Calculated properties

Within PET-OMAD-S (machine-learned potential), 3R-silver aluminate (under 6 GPa) is found to have a bulk modulus of 194 GPa. Within DFT-PBEsol, rhombohedral gallium antimonide in R-3m, no. 166 is found to have a bulk modulus of 50 GPa. As measured, GaSb (cubic, F-43m) has a bulk modulus of 56.35 GPa (298 K). Te in C2 was studied in PET-OMAD-S (machine-learned potential), where its bulk modulus equals 33 GPa. As measured, Te (trigonal, P3121) has a bulk modulus of 22 GPa. PtPd2Al in P4/mmm was studied in DFT-PBEsol, where its bulk modulus equals 212 GPa. RbCdInCl6 in P312 was studied in SevenNet-l3i5 (machine-learned potential), where its bulk modulus equals 14 GPa. monoclinic Pb6S2Te3Se in Cm, no. 8 was studied in PET-OMat-S (machine-learned potential), where its bulk modulus equals 33 GPa. Within DFT-PBEsol, triclinic Mg6S3OSe2 in P1, no. 1 is found to have a bulk modulus of 60 GPa. cubic cadmium germanide (Cd2Ge) in Fm-3m, no. 225 was studied in PET-MAD-S 1.6 (machine-learned potential), where its bulk modulus equals 53 GPa. tetragonal TaSiP in P4/nmm, no. 129 was studied in hybrid DFT (HSE06), where its bulk modulus equals 193 GPa. Within DFT (r2SCAN), Sc3As2Bi in P-3m1 is found to have a bulk modulus of 81 GPa. tetragonal intermetallic Zr2AgZn in P4/mmm, no. 123 was studied in DFT-PBEsol, where its bulk modulus equals 113 GPa. Within DFT-PBEsol, BaAsPN4 in Cc is found to have a bulk modulus of 102 GPa. cubic intermetallic TiPd7 in Fm-3m, no. 225 was studied in DFT-PBEsol, where its bulk modulus equals 205 GPa. cubic yttrium indium carbide (Y3InC) in Pm-3m, no. 221 was studied in PET-OMAD-S (machine-learned potential), where its bulk modulus equals 79 GPa. Within DFT-PBEsol, BaNiCuSi in P-6m2 is found to have a bulk modulus of 73 GPa. Within hybrid DFT (HSE06), VRuNi in P-6m2 is found to have a bulk modulus of 266 GPa. Within hybrid DFT (HSE06), orthorhombic scandium zirconium nitride (Sc2ZrN3) in Immm, no. 71 is found to have a bulk modulus of 237 GPa. Within DFT (r2SCAN), Lu3As2Bi in P-3m1 is found to have a bulk modulus of 77 GPa. orthorhombic MgScTiCSn in Pmmm, no. 47 was studied in HSE03, where its bulk modulus equals 113 GPa. Within PET-MAD-S 1.6 (machine-learned potential), hexagonal BaGeSb in P-6m2, no. 187 is found to have a bulk modulus of 39 GPa. Within EAM (force field), trigonal intermetallic MoCu2Au2 in P-3m1, no. 164 is found to have a bulk modulus of 129 GPa. orthorhombic intermetallic Ca2Au3Ga in Pmm2, no. 25 was studied in DFT-PBEsol, where its bulk modulus equals 65 GPa. orthorhombic intermetallic PtCuAl in Imm2, no. 44 was studied in EAM (force field) (remark: doubtful: it relaxed to a cell whose proportions differ from the given one's by over 8%), where its bulk modulus equals 159 GPa. Within DFT-PBEsol, CsRbZnTe in F-43m is found to have a bulk modulus of 14 GPa.